Simulation summary

At the PBEsol+D3 level, orthorhombic K1 N1 O2 in Imm2 shows a ΔE_f of -1.20 eV/atom. In the lab, K1 N1 O2 (phase not stated) shows a formation enthalpy of -370.2 kJ/mol (298 K).